PBE gives Zr₃Sc₂Te₁₀ in C2/m, #12 a net magnetic moment of 0.00 μB/atom.